First-principles data

crystal & symmetry & case & measured & theory & remark & result \\
\hline
ordered Si1.5Ge0.5N2O & P1 & - & - & DFT (LDA) & doubtful: it includes the strain energy of another functional's geometry & formation energy referenced to the Cmc21 phases of Si2N2O and Ge2N2O 1.760 meV/atom \\
ordered PbSnSe0.5S2.5 & - & two-dimensional structure & - & SevenNet-0 (machine-learned potential) & doubtful: it includes the strain energy of another functional's geometry & E_f -0.4 eV per atom \\
Ge3N4 & I-43d & - & Ge3N4 (phase not stated): formation enthalpy -65.27 kJ/mol (298 K) & MACE-MPA-0 (machine-learned potential) & - & E_f 0.0 eV per atom \\
ZnPbCl6 & - & two-dimensional structure & - & DFT-r2SCAN & - & E_vac − E_CBM 6.2 eV \\
GaAlNAs & P3m1 & neutral Al_Ga center, 36-atom supercell, elemental reference states & - & DFT-PBEsol & - & energy of formation -1.1 eV \\
ordered Ge0.75Si0.25 & P63mc & neutral V_Si center, supercell of 32 atoms, under germanium-rich conditions & - & DFT-PBE & doubtful & energy of formation 2.1 eV \\
lithium indium telluride & P3m1 & (11-20) face, 11.3 Å slab & - & DFT-PBEsol & - & surface energy σ 0.2 J/m^2 \\
YIn2N3 & P-3m1 & (10-10) face, 8.9 Å slab & - & DFT-PBE & - & ⟨dNN⟩ 2.228 Å; geometric slab thickness excluding atomic radii 7.477 Å; minimum interatomic distance 2.154 Å \\
ordered Sn0.5Si0.5O2 & Cmmm & (010) face, 9.7 Å slab & - & DFT-PBEsol & - & E_vac − E_CBM 5.7 eV \\
KSnAs & P63mc & (10-10) face, 14.2 Å slab & - & DFT (LDA) & - & electron work function 3.5 eV \\
ordered W0.75Mo0.25O3 & P4 & vanadium on the W site (site 1 of 3), substitution level 1/6 & - & DFT (LDA) & doubtful: it includes the strain energy of another functional's geometry & substitution energy E_sub 2.1 eV \\
Ga3SbS4 & I4/mmm & As substituting for Sb, 1 in 4 & - & LAK & - & D(E) averaged from about 0.4 eV below to about 0.4 eV above EF 0.341 states/eV per atom \\
tungsten sulfoselenide & P-6m2 & Sb_S center (site 1 of 2), substitution level 1/12 & - & MACE-MPA-0+D3(BJ) (machine-learned potential) & - & substitution energy E_sub 2.7 eV \\
InAlNSb & P3m1 & (11-20) face, 5.9 Å slab & - & DFT-PBE & - & ⟨dNN⟩ 2.115 Å; geometric slab thickness excluding atomic radii 5.010 Å; minimum interatomic distance 1.804 Å \\
ordered Mg0.5Cd0.5F2 & Cmmm & (100) face, 10.4 Å slab & - & DFT (LDA) & doubtful: it includes the strain energy of another functional's geometry & surface energy σ 0.9 J/m^2 \\
ordered Al0.5Ga0.5F3 & R-3 & neutral F_i center, 32-site supercell & - & PBE0@PBE & doubtful & theoretical maximum gap around the Fermi energy 4.922 eV; net μ_spin per cell 1 Bohr magnetons \\